HSE06 on r2SCAN+rVV10 geometries gives Zn and Si co-doped wurtzite Al$_{0.67}$Sc$_{0.33}$N (4.17% and 4.17% of cation sites, respectively) (zero pressure, single Al$_{28}$Sc$_{16}$Si$_2$Zn$_2$N$_{48}$ SQS realization, lowest switching path found with all atoms free to move independently, 48 f.u.) a calculated bandgap (at the transition state) of 4.0 eV.
DD-PBE0 on r2SCAN+rVV10 geometries gives (La, Al) co-doped Ruddlesden-Popper Sr$_5$Ti$_4$O$_{13}$ (1 La on Sr sites and 1 Al on Ti sites per 2 formula units) (relaxed to zero stress, lowest-energy configuration sampled, SG C2) (remark: not checked against measurements) a calculated bandgap of 3.3 eV.
DFT-HSE06 predicts that wurtzite ZnS containing 33.3 at.% cadmium relative to total cations (cell and ions relaxed to zero stress, single Zn$_{32}$Cd$_{16}$S$_{48}$ SQS cell) (remark: this method missed its lab check) has a calculated bandgap (counting any defect levels) of 2.8 eV.
r2SCAN+rVV10 gives the (011) head-to-tail 90° domain wall in ferroelectric orthorhombic Hf$_{0.5}$Zr$_{0.5}$O$_2$ (Pca21) (a twin that exchanges b and c, by the operation (a,c,-b), cations ordered in planes that alternate along a) (remark: not checked against measurements) a calculated bandgap (of a single domain, on the supercell's k-mesh) of 4.6 eV, a calculated bandgap (with the walls, on the supercell's k-mesh) of 4.2 eV, a valence band maximum relative to that of a single domain of 0.06 eV, a conduction-band edge shift relative to a single domain of -0.32 eV and a size of the potential step across the wall of 0.38 eV.
rev-vdW-DF2 predicts that a bilayer of MoSiGeN4 (N-Si-N-Mo-N-Ge-N from the bottom) on MoSi2N4 in AbBcBbA BcCaCcB stacking (atomic planes listed from the bottom, A/B/C for anions, layers strained to share one in-plane unit cell) (remark: not checked against measurements) has a calculated bandgap of 1.4 eV.
HSE06 on r2SCAN+rVV10 geometries predicts that wz-Al$_{0.75}$Sc$_{0.25}$N with Si and compensating vacancies on 6.25% and 2.08% of the cation lattice sites, respectively ((0001) epitaxial film, -1% biaxial strain, alloy modeled by one Al$_{32}$Sc$_{12}$Si$_3$N$_{48}$ SQS, polarization reversal of 48 formula units along the lowest path found without constraints) has a calculated bandgap (at the transition state) of 4.1 eV.
rev-vdW-DF2 predicts that a bilayer of α-In2Se3-type In2Te3 (fourfold side down) in AbBcA CbBaC stacking (stacking written from the bottom layer up, anion sites capitalized) (remark: not checked against measurements; rough, as the gap is nearly or fully closed; a layer's own planes slip at some shifts, so it may keep its form only by symmetry) has a calculated bandgap of 0.0 eV.
HSE06 on r2SCAN+rVV10 geometries gives polar orthorhombic ZrO$_2$ (space group 29) with cation-site In at 6.25% and compensating O vacancies on 1.56% of the O sublattice ((001) epitaxial film, +2% biaxial strain, alloy modeled by one Zr$_{30}$In$_2$O$_{63}$ SQS, polarization reversal of 32 formula units along the lowest path found without constraints) (remark: the saddle is unconfirmed) a calculated bandgap (at the transition state) of 4.9 eV.